| formula | system | functional | remark | In 3d XPS binding-energy shift from the element's average in the defect-free film (mean over the 5 sites 3-fold coordinated by O) [eV] | In 3d XPS binding-energy shift from the element's average in the defect-free film (mean over the 18 sites 4-fold coordinated by O) [eV] | In 3d core-level binding energy shift relative to the In average in the defect-free film, averaged over the 4 sites bonded to 4 O and 1 H [eV] | In 3d XPS binding-energy shift from the element's average in the defect-free film (mean over the 4 sites 5-fold coordinated by O) [eV] |
|---|---|---|---|---|---|---|---|
| amorphous In-Ga-Zn-O (In:Ga:Zn = 4:1:1) | metal with a share of the trapped electrons at an O vacancy holding one H (charge -1; with two electrons trapped on metals) | r²SCAN ΔSCF | not checked against measurements; a learned potential made the glass; without the cell's charged background, about 0.2 eV higher per unit of positive charge; most sites may ionize in a larger cell; some sites aren't minima in HSE06; some sites include a lasting rearrangement of the glass; most sites are probably less stable than at charge +1 | -0.20 | -0.34 | -0.18 | -0.20 |